## Hf5Nb3N8 (hafnium niobium nitride) (P2/m)
PET-OMAD-S (machine-learned potential) results
bulk modulus B: 265 GPa